Calculated properties

a zero-bias junction of FE Hf0.5Zr0.5O2(001) (Pca2_1) with Ta-terminated TaN(111) on both sides (8 cation planes thick, ordered alloy, rock-salt TaN strained to fit the film, abrupt single-domain model, polarization counted from cubic fluorite, with 1/2 H added for each outermost cation at its top interface) was studied in spin-polarized r2SCAN+rVV10 on geometries relaxed without spin (remark: not checked against measurements; an electrode reconstructed), where its energy asymmetry between the polar states, E(Pup) − E(P_down) equals -0.27 J/m2.
a zero-bias junction of FE ZrO2(001) (Pca2_1) with Ti-terminated TiN(111) on both sides (8 cation planes thick, rock-salt TiN strained to fit the film, abrupt single-domain model, polarization counted from cubic fluorite, with 1/2 O removed and 1/2 N added for each outermost cation at its top interface) was studied in RPBE on r2SCAN+rVV10 geometries (remark: not checked against measurements), where its energy asymmetry between the polar states, E(Pup) − E(P_down) equals -0.17 J/m2.